Computed values

Within DD-PBE0 on r²SCAN geometries, an extra Ir atom in organosilicate glass (SiCOH) with CH2 as a quarter of its bridges (charge +1, Fermi level at mid-gap, mean over cells' lowest sites) (remark: not checked against measurements; the glass is a bond-switching model) is found to have an E_sol (ref. free Ir atom) of -1.96 eV.

Within RPBE, substitution of Si by Ru at the coincidence interface formed by the Si-terminated (111) surface of CoSi2 and the N-terminated (0001) surface of WC-type TaN (one solute atom per 0.86 nm², matched at 7:12 surface cells, rotated by 10.9°, TaN strained by -2.2% and -2.2%) (remark: not checked against measurements; an idealized interface, with no sites tried inside the TaN; a lower structure may exist; the clean interface may be only metastable) is found to have a ΔE_seg for the lowest-energy segregation site, bulk CoSi2 substitutional reference (negative = attractive) of -0.72 eV.

The removal of one surface atom as LaF3(g) on initially bare hexagonal La2O3(0001), after adsorbing 11.6 HF per nm² (1.20 nm² cell) was studied in rev-vdW-DF2//r²SCAN+rVV10 (remark: not checked against measurements; a rebuilt layer, which a real surface needn't reach; an upper bound), where its ΔE_removal at the most favorable site found, with any ligands drawn from the surface equals 3.75 eV.

Within rev-vdW-DF2, the reaction H2* → 2 H* on Ru(0001) precovered with 1.9 hfac per nm² (1.59 nm² cell, hfac: hexafluoroacetylacetonate) is found to have a H–H distance at the transition state (breaking bond) of 1.25 Å, a rigid-slab imaginary frequency at the first-order saddle point, given as a positive number of 807 cm⁻¹, a net Bader charge of the adsorbate at the transition state of -0.08 e and a ΔZPE‡ (forward) of -0.09 eV.

Within DFT-r2SCAN, Rh migration by the vacancy mechanism in ZrC (Fm-3m) (on Zr's site, paired with a vacancy of Zr) (remark: not checked against measurements) is found to have an Eb(solute–vacancy), with Eb > 0 for attraction of 1.96 eV.

Within r²SCAN+rVV10, the band of the rock of CH3 bonded to N (mixed with the rock of CH3 bonded to C; the lower in wavenumber of 2 such; 3 modes per cell) at the reacting site before the step O-H* + (O)2Hf(NEtMe)2* → (O)3Hf(NEtMe)* + HNEtMe (earlier: Hf(NEtMe)4 binds at O-H and loses NEtMe as HNEtMe, then the grafted group loses NEtMe as HNEtMe to another O-H) on amorphous SiO2 with 4.1 OH/nm² (1.5 nm² cell) (remark: not checked against measurements; one small patch, and a learned potential made the glass) is found to have an IR band intensity per simulation cell (electric field along the surface normal) of 8.1 km/mol.

Interstitial Mo in wurtzite GaN (P63mc) (charge +1, spin 1/2, about C3v symmetry, nucleus: Ga with 4 N at 1.92 to 2.00 Å and 1 Mo at 2.69 Å, 2.69 Å from the atom with the most spin, mean of 3 alike) was studied in DD-PBE0 on HSE06 geometries (remark: the isotropic part lacks core polarization), where its Fermi contact term for ⁶⁹Ga equals 0.73 MHz and its ⁶⁹Ga anisotropic hyperfine parameter b (A∥ = a + 2b) equals -0.72 MHz.

Within optB88-vdW//rev-vdW-DF2, cyclo[C(CH3)(NCH3)N(CH3)Si] adsorbed on Co(0001) (remark: the same calculation in rev-vdW-DF2 missed its lab check) is found to have an energy of formation from CH4(g), NH3(g), SiH4(g) and H2(g) of 3.06 eV.

Within ωB97X-D3(BJ), the gas-phase reaction MoO2(acac)2 + SiH3NHSiH3 → MoO2(N(SiH3)2)(acac) + Hacac (second reactant: a molecular model of an imide bridge; surface modeled: silicon nitride; Hacac: acetylacetone (enol), acac: acetylacetonate) is found to have a Mo-N distance (new bond, first product) of 1.95 Å, a Mayer bond order of the first product's new molybdenum–nitrogen bond of 0.93, a Hirshfeld charge q(Mo) in the first product of 0.96 e, a r(H–O) for the bond formed in the second product of 1.01 Å and a Mayer bond order between the newly bonded H and O atoms in the second product of 0.86.

An O atom (neighbours Zn at 2.00 Å (which has 4 O), Zn at 2.02 Å (4 O), In at 2.20 Å (5 O), Zn at 2.20 Å (5 O); 3.04 Å from the defect) at an O vacancy holding one H (charge 0; as H on metal; the missing O was bonded to 1 In and 3 Zn; nearest metals Zn at 1.6 Å, In at 2.1 Å, Zn at 2.1 Å, Zn at 2.1 Å and Zn at 3.1 Å) in amorphous In-Zn oxide (In:Zn = 1:3) was studied in HSE06 on r²SCAN geometries (remark: a learned potential made the glass; it may ionize in a larger cell; this form is never the stable one in HSE06), where its atomic s spin population ρs in the PAW sphere equals 0.007 electrons and its p-electron spin moment of the atom within its PAW sphere equals 0.059 electrons.

Within r²SCAN+rVV10, the ligand transfer F* + SiHCl(CH3)2 → H* + SiFCl(CH3)2, which hands H to a top La atom (originally bonded to 9 F) on (0001) LaF3 surface (1.33 nm² cell) is found to have a ΔZPE of adsorption before reaction of 0.04 eV and a ΔE_ZPE for the reaction, from isolated reactants to isolated products of -0.04 eV.

Within r²SCAN on HSE06 geometries, Lu_Hf–Ta_Hf in monoclinic hafnium oxide (#14) (charge +1, spin 1/2, about C1 symmetry, nucleus: Hf with 7 O at 2.03 to 2.29 Å, 2.14 Å from the atom with the most spin) (remark: the isotropic part lacks core polarization) is found to have a ¹⁷⁷Hf Fermi contact hyperfine interaction of -17.0 MHz and a dipolar ¹⁷⁷Hf hyperfine coupling constant T (A∥ = a_iso + 2T) of -0.66 MHz.

Within HISS, an O dangling bond (backed by one Si) with added H near the interface of SiO2 on Si(001) under 1.5% biaxial tension (5.4 Å into the amorphous SiO2 from interface 1) (remark: one site in one model; a lower structure may be missing; the same calculation in HSE06 missed its lab check) is found to have a ΔE_rxn for passivation (ref. molecular H2, EF at Si midgap, neg. = exothermic) of -2.66 eV.

Within r²SCAN on HSE06 geometries, Pt_Al in corundum (alumina) (charge 0, spin 1/2, about C1 symmetry, nucleus: O with 3 Al at 1.80 to 1.92 Å and 1 Pt at 2.14 Å, 2.14 Å from the atom with the most spin) is found to have a ¹⁷O CQ of 2.50 MHz and a ∫(ρ↑ − ρ↓) dV over the atom's Voronoi cell of 0.146 electrons.

Gd_Al in ordered Ga0.25Al0.75P (#215) (an ordered alloy) was studied in DD-RSH-CAM, where its shortest Gd–P bond length, q = 0 equals 2.66 Å and its off-centre displacement of the Gd atom at charge 0 equals 0.03 Å.

The reaction SiH3CH3(g) → SiH3* + CH3* (dissociative adsorption; the two halves go to neighbouring atoms of two dimers in one row) at whichever two nearby dimer atoms give the lowest path (bare Ge and bare Ge) on clean Ge(001)-2×1 (2.56 nm² cell) was studied in HSE06-D3(BJ)//r²SCAN+rVV10 (remark: not checked against measurements), where its adsorption energy prior to reaction, negative for binding equals -0.63 eV, its reaction energy ΔE, separated reactants → product equals -1.28 eV and its reaction energy ΔE, separated reactants → product, at the most favorable site found equals -1.55 eV.

Within r²SCAN+rVV10, O-exchanged, initially bare ZrN(100) (9.5 N nm⁻² replaced) (0.84 nm² cell) is found to have an average Bader charge on added O atoms coordinated to 5 Zr of -1.50 e and a r(O-Zr), average bond length for added O atoms bonded to 5 Zr of 2.347 Å.

Ge on Ni's site next to a vacancy of Ni in Ni (Fm-3m) (in the lowest form on its migration path) was studied in DFT-PBEsol (remark: the same calculation in RPBE missed its lab check), where its minimum principal component of the elastic dipole tensor (positive = expansive) equals -2.9 eV, its median of the three elastic dipole tensor eigenvalues (positive when the crystal tends to expand) equals -2.2 eV and its maximum eigenvalue of the elastic dipole tensor Pij (positive = expansive) equals -2.1 eV.

the third transition state (TS3) in the aqueous cleavage of the Si-Si bond of Si(SiH3)2(OH)-SiH3, a cluster model of silicon, by OH⁻ (no further explicit waters, etchant at 1 mol/L, associative path; at this point: H transfer) was studied in ωB97M-V/SMD//B3LYP-D4, where its IAO-derived charge of the silicon center equals 1.08 e and its leaving-silicon IAO charge equals -0.01 e.

Within PBEsol on r²SCAN geometries, amorphous Ir45Ta55 with one Ta atom replaced by Sn (mean over sites) (remark: not checked against measurements; a learned potential made the glass; only 2 sites gave a value) is found to have a ΔE_sub, reference: bulk Sn, bulk Ta of 0.84 eV.

Within r²SCAN on HSE06 geometries, Al_C–Be_C in carbon (C) (#227) (charge 0, spin 1/2, about Cs symmetry, nucleus: Al with 6 C at 1.87 to 2.22 Å and 1 Be at 1.94 Å, part of the defect, 1.97 Å from the atom with the most spin) (remark: the isotropic part lacks core polarization) is found to have a ²⁷Al isotropic hyperfine coupling constant of -44.0 MHz and a ²⁷Al dipolar hyperfine coupling b (A∥ = a_iso + 2b) of 10.5 MHz.

The band of the symmetric Si-H stretch of SiH3 bonded to Si (one mode per cell) at the reacting site after the step SiH3Cl(g) → SiH3* + Cl* (at the two atoms of one dimer (bare Si and bare Si)) on otherwise H-passivated Si(001)-(2×1) surface (2.4 nm² cell) was studied in rev-vdW-DF2 (remark: the product may have lower forms), where its harmonic frequency equals 2129 cm⁻¹.

a bilayer of GaSe-type Ga2SSe (Se-Ga-Ga-S from the bottom) on GaS in AbbA CbbC stacking (sites lettered from the bottom, anions in capitals, strained to a common lattice) was studied in HSE06-D3(BJ) on r²SCAN+rVV10 geometries (remark: not checked against measurements), where its change in electrostatic potential from the bottom vacuum to the top vacuum equals -212.6 mV.

Within optB88-vdW//rev-vdW-DF2, the reaction SiCl4* → SiCl3* + Cl* on Ni-terminated δ-Ni2Si(100) (axes b < a < c) precovered with 5.7 Cl per nm² (1.05 nm² cell) (remark: the same calculation in rev-vdW-DF2 missed its lab check on clean surfaces' barriers; DFT didn't follow the whole path) is found to have an energy barrier for the surface reaction from the adsorbed initial state of 0.77 eV.

Within r²SCAN+rVV10//rev-vdW-DF2, NH3 on PF3-precovered Ir(111) (2.9 PF3/nm²) (1.03 nm² cell) (remark: the same calculation in rev-vdW-DF2 missed its lab check on clean surfaces) is found to have an adsorption energy, with more negative values meaning stronger binding of -1.46 eV and a ΔE_ads relative to the clean surface (positive = weaker adsorption) of 0.01 eV.

the aqueous cleavage of the Si-N bond of SiF3-NHCH3 (a cluster model of SiCN) by F⁻ (3 further explicit waters, etchant at 1 mol/L, an alternative to the lowest path found, associative path) was studied in LC-ωPBE-D3(BJ)/SMD//B3LYP-D4 (remark: this method missed its lab check; ωB97M-V's Si-N barriers are far below those from measured etch rates), where its ΔG‡ at 25 °C (maximum rise in G from the reactants or any prior minimum) equals 49.7 kJ mol⁻¹.

Within r²SCAN ΔSCF on r²SCAN+rVV10 geometries, a C atom (in C2H6N; bonded to 3 H and N; one of 2 alike) of the adsorbed product of the step SiMe3* → SiMe2* + Me* (earlier: SiMe3(NMe2) dissociates at its bond to NMe2) on adsorbate-free Pt (111) facet (coverage 0.94 per nm²) (remark: its lab check passed, but had no case like this; the program warned about the relaxation's electronic state; the product may have lower forms) is found to have an EB(C 1s) (EF = 0, calibrated to one experimental line) of 284.84 eV.

O on N's site next to O on N's site in h-BN (P63/mmc) (at the measured lattice, charge +1, spin 1/2, about Cs symmetry, nucleus: B with 1 N at 1.46 Å and 2 O at 1.56 Å, with the most spin) was studied in r²SCAN on HSE06 geometries, where its e²qQ/h for ¹¹B equals -2.76 MHz and its ∫(ρ↑ − ρ↓) dV over the atom's Voronoi cell equals 0.680 electrons.

An O atom (bonded to 3 Ga; 3.05 Å from the defect) at an O vacancy with one H 3.0 Å away (charge -1; as H on metal; the missing O was bonded to 3 Ga; the metals nearest to the vacant site are Ga at 1.0 Å, Ga at 1.8 Å, Ga at 2.5 Å, Ga at 3.0 Å and Ga at 3.2 Å) in Ga2O3 (amorphous) was studied in HSE06 on r²SCAN geometries (remark: such values missed their lab check; a learned potential made the glass; metals trap two of the electrons; includes a lasting rearrangement of the glass), where its ¹⁷O quadrupole coupling C_Q (eQV_zz/h) equals 6.17 MHz.

A surface In atom (bonded to 5 O, and to N of the adsorbate; 1.0 Å below the adsorbate-free surface's top heavy atom; one of 2 alike) beside intact adsorbed HfCp(NMe2)3 on bare bixbyite In2O3(111) (coverage 0.56 per nm²) was studied in r²SCAN ΔSCF on r²SCAN+rVV10 geometries (remark: its lab check passed, but had no case like this; its calibration, in a metal, may not carry over; at best metastable, as a reacted form is lower), where its BE(In 3d5/2) relative to E_vac of the surface prior to adsorption (single-line experimental calibration) equals 449.47 eV.

Within optB86b-vdW on r²SCAN geometries, vacancy-mediated antimony diffusion in hafnium nitride (HfN) (#225) (on Hf's site, paired with a vacancy of Hf, rich limits set by the pure elements or spontaneous vacancies, ignoring other compounds) (remark: the same calculation in r2SCAN missed its lab check; diffusion in real samples may be far faster) is found to have an activation energy for diffusion including vacancy formation in the hafnium-rich limit of 5.96 eV and an activation energy for diffusion including vacancy formation in the nitrogen-rich limit of 4.30 eV.

Within DFT-PBEsol, Sn migration by the interstitial mechanism in cubic Y2O3 (Ia-3) (path: the lowest for long-range travel, charge +4) (remark: not checked against measurements) is found to have a diffusion barrier of 1.71 eV, a migration volume ΔVm = ∂Em/∂P of 7.5 Å3, a minimum ∂Em/∂ε_biax over orientations, (001) plane, tensile strain positive of -293 meV/%, a biaxial strain sensitivity of the activation energy for migration, (001) plane, tension positive, signed maximum over orientations of 73 meV/%, a min. dE_m/dε over orientations (uniaxial stress ∥ [110], tensile ε > 0) of -213 meV/% and a maximum strain derivative of the migration barrier over orientations, uniaxial stress along [110] (tensile strain positive) of 120 meV/%.